Simulation summary

ScSi2NbO8 (space group I-4m2) ((001) biaxial strain, ε = +3.6%) was studied in DFT-PBE, where its lattice strain perpendicular to the (001) planes equals -1.968 %.
MgB2ZrO6 (space group R-3) was studied in MACE-MPA-0 (machine-learned potential), where its minimum optical phonon frequency ω_min at the Γ point (imaginary modes negative) equals 150.6 cm^-1.